Calculated properties

GW (G0W0 from PBE) predicts that GeSi₂ in Imm2 (at 1 GPa) has a computed bandgap of 1.0 eV.
GGA-PBE gives TiMoHf₂ in Fm3̄m (remark: doubtful) a density of states within about 0.2 eV of the Fermi energy of 1.579 states/eV per atom, a mean magnitude of the group velocity on the Fermi surface of 3.633 10⁵ m/s and a maximum atom-resolved spin moment of 1.047 Bohr magnetons.
GGA-PBEsol predicts that ordered Hf₀.₅Zr₀.₅Se₂ in Cmmm has a calculated density of 6.337 g/cm^3, an avg. NN distance rNN of 2.613 Å, a unit cell dimension a of 9.027 Å, a b of 9.035 Å, a c of 3.763 Å and a mean distance between the zirconium site and the 6 closest atoms of 2.655 Å.
DFT-LDA gives TaZr₃C₄ in P6̄m2 (remark: without LO-TO splitting) a maximum zone-center phonon frequency (no LO-TO splitting) of 691 1/cm.
r²SCAN predicts that Hf2Zr2NbC3N2 in Imm2 (-4.5% biaxial strain in the (100) plane) has a longest N bond length in the first coordination shell of 2.319 Å and an out-of-plane strain ε⊥ for the (100) orientation of 2.733 %.
r²SCAN predicts that CrNbN₂ in R3̄m (at 5 GPa) (remark: doubtful: it relaxed to a cell whose proportions differ from the given one's by over 8%) has a net magnetic moment μ of 0.6 μ_B/atom.
PBE+D3(BJ) gives TiAsCl in P3m1 a hole effective mass mh* harmonically averaged over directions of 1.619 m_e, an arithmetic mean of the Voigt and Reuss shear moduli of 24.08 GPa, an E_VRH of 58.86 GPa, an elastic modulus C11 of 105.0 GPa and an elastic modulus C12 of 24.36 GPa.
BLYP gives V2Ir3Cu3 in P-4m2 (at 15 GPa) a computed bandgap of 0.0 eV.